Calculated properties

Within vdW-DF2, pyrrole adsorbed on bare W(110) (coverage 0.88 per nm², intact) is found to have a shortest bond from adsorbate C to surface W of 2.24 Å.